DFT results

Within ωB97X-D3(BJ), gaseous NS⁻ (triplet, anion of: nitrogen monosulfide) is found to have a N-S internuclear distance of 1.579 Å.

The pair formed by an off-center S_Al substitutional defect and an interstitial N atom in Al (space group Fm3̄m) (supercell, N_sites = 108) was studied in DFT (r2SCAN), where its N–S interatomic distance (most energetically favourable geometry identified) equals 3.15 Å.